Calculated properties

[r2SCAN+rVV10] Ga2Mg2S3Te2 [P-3m1]: layer electron affinity = 3.28 eV, layer thickness between outermost nuclei = 12.41 Å, layer strain when freed = 0.0 %, layer spacing in the crystal = 16.01 Å, shortest contact between layers = 4.25 Å
[r2SCAN+rVV10] BrMoTe4 [P-1]: layer electron affinity = 4.05 eV, layer thickness between outermost nuclei = 4.58 Å, layer spacing in the crystal = 6.60 Å, shortest contact between layers = 3.67 Å
[r2SCAN+rVV10] AgF4O2Re [P-421m]: layer electron affinity = 5.61 eV, layer thickness between outermost nuclei = 8.04 Å, layer strain when freed = -0.2 %, layer spacing in the crystal = 9.66 Å, shortest contact between layers = 3.01 Å
[r2SCAN+rVV10] GeH6Na2O6 [R-3]: layer electron affinity = 1.23 eV, layer thickness between outermost nuclei = 3.53 Å, layer strain when freed = -0.6 %, layer spacing in the crystal = 4.42 Å, shortest contact between layers = 1.97 Å
[r2SCAN+rVV10] GdIS [Pmmn]: layer electron affinity = 4.10 eV, layer thickness between outermost nuclei = 6.77 Å, layer spacing in the crystal = 9.20 Å, shortest contact between layers = 4.22 Å
[r2SCAN+rVV10] NbSe2 [P63/mmc]: layer electron affinity = 5.52 eV, layer net moment = 1 μB per formula unit, layer thickness between outermost nuclei = 3.35 Å, layer strain when freed = 0.0 %, layer spacing in the crystal = 6.50 Å, shortest contact between layers = 3.74 Å
[r2SCAN+rVV10] Bi2S3 [R-3m]: layer electron affinity = 5.24 eV, layer thickness between outermost nuclei = 6.61 Å, layer strain when freed = -0.3 %, layer spacing in the crystal = 9.36 Å, shortest contact between layers = 3.62 Å
[r2SCAN+rVV10] RbLiPbS2 [C2/m]: layer electron affinity = 2.07 eV, layer thickness between outermost nuclei = 5.87 Å, layer spacing in the crystal = 7.44 Å, shortest contact between layers = 3.48 Å
[r2SCAN+rVV10] CdIPo [C2/m]: layer electron affinity = 3.75 eV, layer thickness between outermost nuclei = 4.06 Å, layer spacing in the crystal = 6.39 Å, shortest contact between layers = 3.63 Å
[r2SCAN+rVV10] F4GeZn [P-1]: layer electron affinity = 1.57 eV, layer thickness between outermost nuclei = 5.06 Å, layer spacing in the crystal = 6.13 Å, shortest contact between layers = 2.79 Å
[r2SCAN+rVV10] Ga2Te3 [C2/m]: layer electron affinity = 4.33 eV, layer thickness between outermost nuclei = 4.67 Å, layer spacing in the crystal = 7.19 Å, shortest contact between layers = 4.06 Å
[r2SCAN+rVV10] BrH2U [R-3m]: layer electron affinity = 3.72 eV, layer thickness between outermost nuclei = 7.30 Å, layer strain when freed = 0.0 %, layer spacing in the crystal = 10.42 Å, shortest contact between layers = 3.84 Å
[r2SCAN+rVV10] BBiCaS4 [C2/m]: layer electron affinity = 3.75 eV, layer thickness between outermost nuclei = 6.15 Å, layer spacing in the crystal = 8.13 Å, shortest contact between layers = 3.48 Å
[r2SCAN+rVV10] Au2NaPSe4 [I222]: layer electron affinity = 3.61 eV, layer thickness between outermost nuclei = 2.84 Å, layer spacing in the crystal = 4.47 Å, shortest contact between layers = 3.39 Å
[r2SCAN+rVV10] Br2O2Pb2Zn [C2/m]: layer electron affinity = 2.54 eV, layer thickness between outermost nuclei = 3.97 Å, layer spacing in the crystal = 6.62 Å, shortest contact between layers = 3.65 Å
[r2SCAN+rVV10] InPaI6 [C2/m]: layer electron affinity = 4.88 eV, layer thickness between outermost nuclei = 4.14 Å, layer spacing in the crystal = 6.19 Å, shortest contact between layers = 4.14 Å